Computed values

Task: estimate the r2SCAN+rVV10 result for Hf4CsON5 [R-3m, No. 166].
Answer: atomic volume 16.3 Å³/atom